AgAuCuSn (space group P2₁/m, #11) was studied in PET-OMAD-S (machine-learned potential), where its lowest zone-centre optic mode frequency (negative when imaginary) equals 33.38 cm^-1.
Within PET-MAD-S 1.6 (machine-learned potential), SrCa2Ir (space group Cmcm) is found to have a lowest zone-centre optic mode frequency (negative when imaginary) of 51.93 cm^-1.
BaAuAl₂Ge (space group I4mm, #107) was studied in DFT-PBEsol, where its lowest zone-centre optic mode frequency (negative when imaginary) equals 83.17 cm^-1.
Within PET-MAD-S 1.6 (machine-learned potential), RaMg₂S₃ (space group Immm, #71) is found to have a lowest zone-centre optic mode frequency (negative when imaginary) of 65.17 cm^-1.
GaSnTe (space group R3̄m, #166) was studied in DFT (LDA), where its lowest zone-centre optic mode frequency (negative when imaginary) equals 34.51 cm^-1.
Within DFT-r2SCAN, Co3PtPd (space group R3m) is found to have a lowest zone-centre optic mode frequency (negative when imaginary) of 58.16 cm^-1.
Nb₅Pd₂ (space group I4/mmm, #139) was studied in DFT-PBEsol, where its lowest zone-centre optic mode frequency (negative when imaginary) equals 64.13 cm^-1.
ZrRuRhGa (space group F4̄3m, #216) was studied in DFT-PBEsol, where its lowest zone-centre optic mode frequency (negative when imaginary) equals 182.1 cm^-1.
La₄YAu₅ (space group P4/mmm, #123) was studied in DFT-PBEsol, where its lowest zone-centre optic mode frequency (negative when imaginary) equals 22.84 cm^-1.
ordered Mg₀.₅Zn₀.₅Sc (space group P4/mmm, #123) was studied in DFT-PBEsol, where its lowest zone-centre optic mode frequency (negative when imaginary) equals 150.6 cm^-1.
Within PET-OMat-S (machine-learned potential), Ta₄WRu (space group P4/mmm, #123) is found to have a lowest zone-centre optic mode frequency (negative when imaginary) of 71.29 cm^-1.
Within DFT-PBEsol, Ta4WMo5 (space group P4/mmm) is found to have a lowest zone-centre optic mode frequency (negative when imaginary) of 49.32 cm^-1.